First-principles data

With transition-state theory on r2SCAN+rVV10, we obtain for the reaction [C4H9O3P]H* + Ru(EtCp)2 → [C4H9O3P]Ru(EtCp)* + EtCpH (Ru(EtCp)2 = bis(ethylcyclopentadienyl)ruthenium) at a full inhibitor layer of butylphosphonic acid (bound by BuPO3H2 + OH* → PC4H10O3* + H2O; 3.4 per nm²) on OH-terminated a-MoO₃ (4.1 OH/nm²) as a model for molybdenum native oxide (1.46 nm² cell, gas at 10 Pa) (remark: not checked against measurements; a structure isn't fully relaxed; its electronic state is in doubt; may be too low, as electrons probably enter the slab's coarsely sampled conduction band; one patch of a glass that a learned potential made; the product can fall back, so it assumes a further step that takes 1 s; with estimated vibrations) a log10 of the net rate per site in s⁻¹ at 150 °C, ignoring competing reactions of -22.9, a log10 of the net rate per site in s⁻¹ at 250 °C, ignoring competing reactions of -18.3 and a log10 of the net rate per site in s⁻¹ at 350 °C, ignoring competing reactions of -15.3.
With transition-state theory on rev-vdW-DF2//r2SCAN+rVV10, we obtain for the reaction C5H7N2* + H2O → IMe + OH* at a full inhibitor layer of 1,3-dimethylimidazol-2-ylidene (bound by IMe → C5H7N2* + ½ H2; 3.4 per nm²) on clean Cu(111) (1.48 nm² cell, gas at 10 Pa) (remark: r2SCAN+rVV10 missed its lab check on layers' densities and losses; the loss may only thin the layer) a log10 of the net rate per site in s⁻¹ at 150 °C, ignoring competing reactions of -4.7, a log10 of the net rate per site in s⁻¹ at 250 °C, ignoring competing reactions of -3.7, a log10 of the net rate per site in s⁻¹ at 350 °C, ignoring competing reactions of -3.0 and a log10 of the net rate per site in s⁻¹ at 450 °C, ignoring competing reactions of -2.5.
With transition-state theory on HSE06-D3(BJ)//r2SCAN+rVV10, we obtain for the reaction CCTBA → Co2(CO)5(C6H10)* + CO (CCTBA = dicobalt hexacarbonyl tert-butylacetylene) at a full inhibitor layer of (dimethylamino)trimethylsilane (bound by SiMe3(NMe2) + H* → SiC3H9* + C2H7N; 0.7 per nm²) on methylated amorphous SiO₂ with 2.8 × 10¹⁴ Si-CH₃/cm² and 1.4 × 10¹⁴ OH/cm² (SiOCH model) (1.45 nm² cell, gas at 10 Pa) (remark: not checked against measurements; its electronic state is in doubt; one patch of a glass that a learned potential made; the slab may have a lower form; with estimated vibrations) a log10 of the net rate per site in s⁻¹ at 150 °C, ignoring competing reactions of -21.3, a log10 of the net rate per site in s⁻¹ at 250 °C, ignoring competing reactions of -18.0 and a log10 of the net rate per site in s⁻¹ at 350 °C, ignoring competing reactions of -15.7.
Calculations on the reaction O-H* + LaCp3 → O-La(C5H5)2* + CpH (LaCp3 = tris(cyclopentadienyl)lanthanum) at a full inhibitor layer of (dimethylamino)trimethylsilane (bound by SiMe3(NMe2) + H* → SiC3H9* + C2H7N; 2.5 per nm²), less one molecule per cell, on amorphous HfO2 with 6.7 OH per nm² (1.19 nm² cell, gas at 10 Pa) with transition-state theory on rev-vdW-DF2//r2SCAN+rVV10 (remark: not checked against measurements; one patch of a glass that a learned potential made; with estimated vibrations) yield a log10 of the net rate per site in s⁻¹ at 150 °C, ignoring competing reactions of -2.5, a log10 of the net rate per site in s⁻¹ at 250 °C, ignoring competing reactions of -2.5 and a log10 of the net rate per site in s⁻¹ at 350 °C, ignoring competing reactions of -2.5.
With transition-state theory on rev-vdW-DF2//r2SCAN+rVV10, we obtain for the reaction [C6H5N]H* + Ru(EtCp)2 → [C6H5N]Ru(EtCp)* + EtCpH (Ru(EtCp)2 = bis(ethylcyclopentadienyl)ruthenium) at a full inhibitor layer of aniline (bound by aniline → C6H6N* + ½ H2; 2.7 per nm²) on clean W(110) (1.48 nm² cell, gas at 10 Pa) (remark: not checked against measurements; an upper limit; assumes that the by-product leaves freely; the final products' energy is unknown; with estimated vibrations) a log10 of the net rate per site in s⁻¹ at 150 °C, ignoring competing reactions of -28.8, a log10 of the net rate per site in s⁻¹ at 250 °C, ignoring competing reactions of -23.7 and a log10 of the net rate per site in s⁻¹ at 350 °C, ignoring competing reactions of -20.1.
With transition-state theory on rev-vdW-DF2//r2SCAN+rVV10, we obtain for the reaction [C4H9S]* + InMe3 → Me* + [C4H9S]InMe2 (InMe3 = trimethylindium) at a full inhibitor layer of butanethiol (bound by BuSH → C4H9S* + ½ H2; 5.6 per nm²) on clean TiN(100) surface (1.78 nm² cell, gas at 10 Pa) (remark: not checked against measurements; from a constrained structure, not a true saddle; in the adsorbed product the ligand only bridges to the surface; its electronic state is in doubt; other bonds change too; the constraint may raise the top; the reference layer relaxed to a lower form; with estimated vibrations) a log10 of the net rate per site in s⁻¹ at 150 °C, ignoring competing reactions of -24.2, a log10 of the net rate per site in s⁻¹ at 250 °C, ignoring competing reactions of -19.8 and a log10 of the net rate per site in s⁻¹ at 350 °C, ignoring competing reactions of -16.8.
Calculations on the reaction RuO4 → RuO3* + O* at a full inhibitor layer of octylphosphonic acid (bound by OctPO3H2 → PC8H18O3* + ½ H2; 5.7 per nm²), less one molecule per cell, on clean Ru(0001) (1.57 nm² cell, gas at 10 Pa) with transition-state theory on r2SCAN+rVV10 (remark: not checked against measurements; a structure isn't fully relaxed; from a constrained structure, not a true saddle; other bonds change too; the adsorbed precursor is ionized, so this holds only at about one per cell; the reference layer relaxed to a lower form; the top may be a constrained point on the way into the layer; with estimated vibrations) yield a log10 of the net rate per site in s⁻¹ at 150 °C, ignoring competing reactions of 4.3, a log10 of the net rate per site in s⁻¹ at 250 °C, ignoring competing reactions of 4.3 and a log10 of the net rate per site in s⁻¹ at 350 °C, ignoring competing reactions of 4.2.
Calculations on the reaction [C5H4N]* + Ru(tmm)(CO)3 → [C5H4N]Ru(tmm)(CO)2* + CO (Ru(tmm)(CO)3 = tricarbonyl(trimethylenemethane)ruthenium) at a full inhibitor layer of pyridine (bound by pyridine → C5H4N* + ½ H2; 4.2 per nm²) on clean Pt(111) (1.67 nm² cell, gas at 10 Pa) with transition-state theory on r2SCAN+rVV10 (remark: not checked against measurements; a structure isn't fully relaxed; from a constrained structure, not a true saddle; other bonds change too; the final products' energy is unknown; the top may be a constrained point on the way into the layer; with estimated vibrations) yield a log10 of the net rate per site in s⁻¹ at 150 °C, ignoring competing reactions of -28.7, a log10 of the net rate per site in s⁻¹ at 250 °C, ignoring competing reactions of -23.6 and a log10 of the net rate per site in s⁻¹ at 350 °C, ignoring competing reactions of -20.1.
Calculations on the reaction [C4H9S]* + Zr(NMe2)4 → NMe2* + [C4H9S]Zr(NMe2)3 (Zr(NMe2)4 = tetrakis(dimethylamido)zirconium) at a full inhibitor layer of butanethiol (bound by BuSH + OH* → C4H9S* + H2O; 3.0 per nm²), less one molecule per cell, on hydroxylated (1̄11) surface of monoclinic ZrO₂, with 4.5 bridging OH groups per nm² (1.33 nm² cell, gas at 10 Pa) with transition-state theory on r2SCAN+rVV10 (remark: not checked against measurements; no saddle was found; the adsorbed product is only the whole precursor, with a bridging ligand; the products lie above the transition state; with estimated vibrations) yield a log10 of the net rate per site in s⁻¹ at 150 °C, ignoring competing reactions of -2.2, a log10 of the net rate per site in s⁻¹ at 250 °C, ignoring competing reactions of -1.1 and a log10 of the net rate per site in s⁻¹ at 350 °C, ignoring competing reactions of -0.4.
Calculations on the reaction C4H9S* + H2 → BuSH + H* at a full inhibitor layer of butanethiol (bound by BuSH + OH* → C4H9S* + H2O; 3.8 per nm²) on disordered RuO2 layer on Ru(0001), with 3.8 OH per nm² (a model of ruthenium's native oxide) (1.57 nm² cell, gas at 10 Pa) with transition-state theory on optB88-vdW//r2SCAN+rVV10 (remark: r2SCAN+rVV10 missed its lab check on layers' densities and losses; a structure isn't fully relaxed; its electronic state is in doubt; one patch of a glass that a learned potential made; other bonds change too; the loss may only thin the layer) yield a log10 of the net rate per site in s⁻¹ at 150 °C, ignoring competing reactions of -14.4, a log10 of the net rate per site in s⁻¹ at 250 °C, ignoring competing reactions of -10.0, a log10 of the net rate per site in s⁻¹ at 350 °C, ignoring competing reactions of -7.0 and a log10 of the net rate per site in s⁻¹ at 450 °C, ignoring competing reactions of -4.9.
Calculations on the reaction O-H* + HfCl4 → O-HfCl3* + HCl on Si0.5Ge0.5(100), with OH on each dimer's Si and H on its Ge, on alternate sides of the row (1.22 nm² cell, gas at 10 Pa) with transition-state theory on rev-vdW-DF2//r2SCAN+rVV10 (remark: this method missed its lab check on sticking probabilities; one random arrangement of the alloy) yield a log10 of the net rate per site in s⁻¹ at 150 °C, ignoring competing reactions of 4.1, a log10 of the net rate per site in s⁻¹ at 250 °C, ignoring competing reactions of 3.6, a log10 of the net rate per site in s⁻¹ at 350 °C, ignoring competing reactions of 3.0 and a log10 of the net rate per site in s⁻¹ at 450 °C, ignoring competing reactions of 2.6.
Calculations on the reaction Ru(C5H5)Et(CO)2* + H2 → RuH(C5H5)(CO)2* + C2H6 on amorphous Si3N4 with 4.3 NH2 and 4.3 NH per nm², carrying the product of RuCpEt(CO)2 → RuC9H10O2* (with new covalent bonds) (1.16 nm² cell, gas at 10 Pa) with transition-state theory on HSE06-D3(BJ)//r2SCAN+rVV10 (remark: not checked against measurements; a higher saddle may lie on the way; an approximate top, which may be no true saddle; its edge-sharing tetrahedra may be unusually reactive; one patch of a glass that a learned potential made; the adsorbed and transition states count from slightly different forms of the surface; the reference surface relaxed to a lower form; the slab has a lower form; with estimated vibrations) yield a log10 of the net rate per site in s⁻¹ at 150 °C, ignoring competing reactions of -19.3, a log10 of the net rate per site in s⁻¹ at 250 °C, ignoring competing reactions of -15.1, a log10 of the net rate per site in s⁻¹ at 350 °C, ignoring competing reactions of -12.3 and a log10 of the net rate per site in s⁻¹ at 450 °C, ignoring competing reactions of -10.3.
Calculations on the reaction RuCp2 → Ru(C5H5)* + C5H5* (RuCp2 = bis(cyclopentadienyl)ruthenium) on pristine NiSi(010) in the Pnma setting, where b is the smallest lattice parameter (1.13 nm² cell, gas at 10 Pa) with transition-state theory on r2SCAN+rVV10 (remark: this method missed its lab check on sticking probabilities; a higher saddle may lie on the way; a structure isn't fully relaxed; crowded by its periodic images; the adsorbed molecule has a nearly broken bond; the path was followed in a higher electronic state; the slab has a lower form) yield a log10 of the net rate per site in s⁻¹ at 150 °C, ignoring competing reactions of -4.7, a log10 of the net rate per site in s⁻¹ at 250 °C, ignoring competing reactions of -1.4, a log10 of the net rate per site in s⁻¹ at 350 °C, ignoring competing reactions of 0.8 and a log10 of the net rate per site in s⁻¹ at 450 °C, ignoring competing reactions of 2.3.
Calculations on the reaction N-H* + MoCl5 → N-MoCl4* + HCl on NH₂- and H-passivated Si(100)-(2×1) with one of each on every dimer and the NH₂ groups lined up on a single side of the row (1.18 nm² cell, gas at 10 Pa) with transition-state theory on r2SCAN+rVV10 (remark: this method missed its lab check on sticking probabilities; a higher saddle may lie on the way; includes a rearrangement of the surface; other bonds change too; the adsorbed by-product has given its proton to another atom; the adsorbed molecule has a nearly broken bond; the saddle covers only part of the step; the saddle may be that of another motion) yield a log10 of the net rate per site in s⁻¹ at 150 °C, ignoring competing reactions of -1.6, a log10 of the net rate per site in s⁻¹ at 250 °C, ignoring competing reactions of 1.8, a log10 of the net rate per site in s⁻¹ at 350 °C, ignoring competing reactions of 3.7 and a log10 of the net rate per site in s⁻¹ at 450 °C, ignoring competing reactions of 4.0.
With transition-state theory on optB88-vdW//r2SCAN+rVV10, we obtain for the reaction Ru(tmm)(CO)3 → Ru(tmm)(CO)2* + CO* (Ru(tmm)(CO)3 = tricarbonyl(trimethylenemethane)ruthenium) at a full inhibitor layer of bis(dimethylamino)dimethylsilane (bound by SiMe2(NMe2)2 → SiC6H17N2* + ½ H2; 2.0 per nm²) on clean Mo(110) (1.54 nm² cell, gas at 10 Pa) (remark: not checked against measurements; from a constrained structure, not a true saddle; the inhibitors move aside, over an unknown barrier; the rate leaves out the wait in a deeper state, so may be far too fast; the top may be a constrained point on the way into the layer; with estimated vibrations) a log10 of the net rate per site in s⁻¹ at 250 °C, ignoring competing reactions of 2.5 and a log10 of the net rate per site in s⁻¹ at 350 °C, ignoring competing reactions of 1.7.
With transition-state theory on r2SCAN+rVV10, we obtain for the reaction F* + Hf(MeCp)2Me(OMe) → OMe* + Hf(MeCp)2MeF (Hf(MeCp)2Me(OMe) = methoxo(methyl)bis(methylcyclopentadienyl)hafnium) on F-terminated amorphous Al₂O₃ (7.2 F nm⁻²) (2.22 nm² cell, gas at 10 Pa) (remark: this method missed its lab check on sticking probabilities; a higher saddle may lie on the way; one patch of a glass that a learned potential made; the slab has a lower form) a log10 of the net rate per site in s⁻¹ at 150 °C, ignoring competing reactions of -3.4, a log10 of the net rate per site in s⁻¹ at 250 °C, ignoring competing reactions of 0.8, a log10 of the net rate per site in s⁻¹ at 350 °C, ignoring competing reactions of 2.5 and a log10 of the net rate per site in s⁻¹ at 450 °C, ignoring competing reactions of 1.9.